compound & space group & system & functional & remark & result \\
\hline
the fourth intermediate in the aqueous cleavage of the Si-N bond of Si(OSiH3)(NH2)2-NHSiH3 (a cluster model of silicon oxynitride) by H3PO4 & - & 3 further explicit waters, etchant at 1 mol/L, associative path; at this point: adduct & ωB97M-V/SMD//B3LYP-D4 & - & Si-N Wiberg bond order (bond to the leaving group) 0.49; intrinsic atomic orbital charge on the central Si 1.75 e; intrinsic atomic orbital charge on the leaving N -0.94 e \\
W & Im-3m & isolated [100] wire in vacuum, 0.44 nm in diameter,, 3 atoms per unit cell & DFT (r2SCAN) & not checked against measurements; magnetic here, unlike the bulk, perhaps spuriously & excess energy over the bulk crystal (0 K) 3.428 eV/atom; excess energy per nominal surface area (0 K) 3.77 J/m² \\
methylated amorphous SiO2 (a model of SiOCH), with 2.8 Si-CH3 and 1.4 OH per nm² & - & reaction C-H* + RuO4 → C-(RuO4·H)*, 1.45 nm² cell & ωB97M-V//r2SCAN+rVV10 & r2SCAN+rVV10 missed its lab check on barriers; a lower, reacted state exists; its electronic state is in doubt; one patch of a glass that a learned potential made; the slab may have a lower form & activation barrier (from the adsorbed state) 1.37 eV \\
clean (0001) facet of Ru & - & reaction Ru(EtCp)2 → C14H17Ru* + H* (by C-H scission; Ru(EtCp)2 = bis(ethylcyclopentadienyl)ruthenium) at a full inhibitor layer of ethanol (bound by EtOH → C2H5O* + ½ H2; 5.7 per nm²), less one molecule per cell,, 1.57 nm² supercell, gas pressure 10 Pa & transition-state theory on rev-vdW-DF2//r2SCAN+rVV10 & not checked against measurements; an unconfirmed saddle; the inhibitors move aside, over an unknown barrier; with estimated vibrations & Arrhenius activation energy of the reaction from the adsorbed state (250 °C) 0.83 eV; log10 of the rate constant of the reaction from the adsorbed state in s⁻¹ (250 °C) 4.9; log10 of the reverse rate constant in s⁻¹ (250 °C) 9.8; log10 of the reaction probability per collision (250 °C) -8.6 \\
gas-phase dissociative electron attachment e⁻ + InEt2Cl → InEtCl + C2H5⁻ & - & - & ωB97M-V//ωB97X-D3(BJ) & not checked against measurements & thermochemical threshold energy at 0 K 2.66 eV \\
amorphous gallium-zinc oxide (1:1 Ga:Zn) & - & Ga atom (neighbours O at 1.79, 1.84 and 1.89 Å; H at 1.70 Å; nearest metal Zn at 2.90 Å; 1.7 Å from the defect) at an O vacancy holding one H (charge 0; as H on metal; the missing O was bonded to 2 Ga and 2 Zn; nearest metals Zn at 1.9 Å, Ga at 2.1 Å, Ga at 2.1 Å, Zn at 2.3 Å and Zn at 3.2 Å) & DFT (r2SCAN) & not checked against measurements; a learned potential made the glass; this method's Ga and In couplings were 30 to 70% too small in two measured radicals; the isotropic part lacks core polarization; this form is never the stable one in HSE06 & isotropic ⁶⁹Ga hyperfine coupling 30.6 MHz; principal ⁶⁹Ga hyperfine value (smallest in size) 27.7 MHz; principal ⁶⁹Ga hyperfine value (middle in size) 28.2 MHz; principal ⁶⁹Ga hyperfine value (largest in size) 36.0 MHz \\
Ta substituting for one Co atom at a depth of 0.1 Å in Co/Si-terminated CoSi(100) & - & - & RPBE on rescaled rev-vdW-DF2 geometries & the same calculation in rev-vdW-DF2 missed its lab check on pure metals; the clean slab may be magnetic & substitution energy (Ta taken from solid Ta, Co returned to ferromagnetic solid Co) 1.55 eV \\
electron-impact dissociative attachment of InClBr2 gas forming InClBr and Br⁻ & - & - & B2GP-PLYP-D3(BJ)//ωB97X-D3(BJ) & not checked against measurements & thermochemical threshold energy at 0 K -0.10 eV \\
In-Ga-Zn oxide (amorphous, 1:3:2 metal atomic ratio) & - & In atom (neighbours O at 2.08, 2.08, 2.14, 2.31 and 2.31 Å; nearest metal Zn at 3.17 Å; 4.2 Å from the defect) at an O vacancy (charge +1; the missing O was bonded to 2 In and 2 Zn; nearest metals In at 1.9 Å, In at 2.3 Å, Zn at 2.3 Å, Zn at 2.4 Å and Zn at 3.4 Å) & HSE06 on r2SCAN geometries & a learned potential made the glass; this form is never the stable one in HSE06 & net s spin on the atom (in its PAW sphere) 0.014 electrons; net p spin on the atom (in its PAW sphere) 0.005 electrons; net d spin on the atom (in its PAW sphere) 0.000 electrons \\
free-standing ZrO2 slab (parent phase: non-polar orthorhombic Pbcn, orientation: (111), cation layers: 5) & - & orientation given for a 5.0 × 5.6 × 5.2 Å bulk cell, each surface carrying 1 adsorbed HF per 48 Å² & one-shot HSE06 on r2SCAN+rVV10 orbitals and geometries & not checked against measurements; the Pbcn crystal isn't quite a minimum; it may have no barrier to the lower form; sensitive to the arrangement of H; only metastable & change in ionisation energy from the bare film (from the bulk band edge, mean of both faces) 0.40 eV \\
Si(100)(2×1)-F, one F atop each dimer atom & - & etch step (*Si)2(*SiF)SiF + HF(g) → (*Si)(*SiF)SiF2 + *SiH (HF breaking the Si-Si back bond), surface area of 1.18 nm² per cell & ωB97M-V//r2SCAN+rVV10 with a CCSD(T) cluster correction & not checked against measurements & adsorption energy before reaction (negative if bound) -0.37 eV; reaction energy (from the separated reactants to the product) -0.73 eV \\
Sb atom inserted into amorphous Si3N4 & - & charge 0 e, most stable site in each amorphous cell, cell-averaged & DD-PBE0 on r2SCAN geometries & not checked against measurements; a learned potential made the glass; the guest binds to a flaw of the glass in some cells & solution energy (against a free Sb atom) 0.97 eV \\
hydroxyl-terminated bixbyite In2O3(111) with 3.4 bridging OH groups per square nanometer & - & band of the O-H stretch of OH bonded to two In (3 modes per cell), in-plane cell area of 1.8 nm² & rev-vdW-DF2 & - & mean length of the stretching bonds 0.973 Å \\
self-trapped holes (a peroxide at charge +2) in amorphous In-Ga oxide (In:Ga = 1:2) & - & on atoms within a few Å of an O site at the top of the valence band, originally bonded to Ga at 1.84 Å, Ga at 1.87 Å, Ga at 1.89 Å, Fermi level at the conduction band minimum, against the perfect film & HISS & a learned potential made the glass; not checked against measurements, and a related check on crystals missed; one site in one model & formation energy (charge +2) 4.86 eV \\
aqueous cleavage of the Si-O bond of Si(OSi(OH)3)2F-OSi(OH)3 (a cluster model of SiO2) by water (helped by H3PO4) & - & with 3 extra explicit water molecules and 1 M etchant, via an associative route & PBE0-D3(BJ)/SMD//B3LYP-D4 & this method missed its lab check; in ωB97M-V/SMD it lies below a neighboring minimum, so is no barrier from that side & Gibbs energy of the first transition state relative to the separated reactants (Si-O forms, 25 °C) 51.8 kJ/mol; Gibbs energy of the second transition state relative to the separated reactants (H transfer, 25 °C) 52.8 kJ/mol; Gibbs energy of the third transition state relative to the separated reactants (H transfer, 25 °C) 51.4 kJ/mol \\
gas-phase dissociative ionization e⁻ + SiMeI → SiMe + I⁺ + 2 e⁻ & - & - & r2SCAN-D4//ωB97X-D3(BJ) & not checked against measurements & thermochemical threshold energy at 0 K 13.46 eV \\
gaseous GaBr3(SMe2)⁺ & - & doublet, cation of: tribromo(dimethyl sulfide)gallium & ωB97X-D3(BJ) & - & largest Br-Ga-S angle 111 degrees \\
reaction NH* + O* → OH* + N* on Rh(111) & - & - & harmonic transition-state theory on r2SCAN+rVV10//rev-vdW-DF2 & the same calculation in rev-vdW-DF2 missed its lab check on barriers; the slab's lower magnetic state isn't used & log10 of the forward rate constant in s⁻¹ (200 °C, per site at unit coverages) -2.8; log10 of the forward rate constant in s⁻¹ (300 °C, per site at unit coverages) 0.1; log10 of the forward rate constant in s⁻¹ (400 °C, per site at unit coverages) 2.0; log10 of the backward rate constant in s⁻¹ (300 °C, per site at unit coverages) 1.8 \\
H3O⁺-assisted cleavage of the Sc–N bond by HF in water for the Sc(OH)2(H2O)-NHSc(OH)2(H2O) cluster model of ScN & - & route starting with metal binding of the new group, in 1 M pre-associated etchant with 3 extra explicit solvent waters & ωB97M-V/SMD//B3LYP-D4 & this method missed its lab check; includes the metal's uptake of water; the metal may hold too few waters; forms with a further bridge, which can be much lower, were left out & electronic energy of the reactant complex relative to the separated reactants -252.0 kJ/mol; electronic energy of the first transition state relative to the separated reactants (Sc-F forms) -217.0 kJ/mol; electronic energy of the intermediate relative to the separated reactants (with the bond whole and a new group other than water on the metal) -280.6 kJ/mol; electronic energy of the product complex relative to the separated reactants -308.8 kJ/mol \\
wurtzite BeO with Mg on 50% of the cation sites & - & stress-free, one quasi-random Be24Mg24O48 cell & DFT (LDA) & not checked against measurements & longitudinal sound speed along c at open circuit 9.08 km/s \\
interstitial H near the interface of GeO2 on Ge(001) & - & 1.7 Å into the amorphous GeO2 from interface 1, bonded to 1 O at charge +1, bonded to 1 H at charge -1 & TASK & one site in one model; a metastable level in HSE06; the H stays a proton, with its electrons on the stack's own atoms; the same calculation in HSE06 missed its lab check & transition level above valence band of Ge (+1/0) 0.58 eV \\
(010) 180° domain wall in orthorhombic Pca21 HfO2 & - & with the tetragonal pattern reversed and the polar layers shifted by half a cell, strained across the polar axis by 0% along a and -1.5% along b & LDA on r2SCAN+rVV10 geometries & not checked against measurements; the cell's two walls differ & wall energy 291.3 mJ/m²; barrier for the whole wall to move one step (with oxygen staying in its cation tetrahedron) 578.5 mJ/m² \\
amorphous Al2O3 on monolayer WSe2 & - & O atom (bonded to 4 Al at 1.83 to 2.06 Å; 3.1 Å into the amorphous Al2O3 from the interface) in a stack & r2SCAN ΔSCF on HSE06+D3(BJ) geometries & atoms' shifts narrowly missed their lab check; one small model of the interface & core-level O 1s binding-energy shift (relative to the mean line inside the amorphous Al2O3) 0.21 eV \\
gas-phase reaction GaMe2(SiMe3) → GaMe2 + SiMe3 & - & - & PBE0-D3(BJ) & not checked against measurements & bond dissociation enthalpy at 298 K 274.0 kJ/mol; reaction entropy at 298 K and 1 bar 150 J/(mol K) \\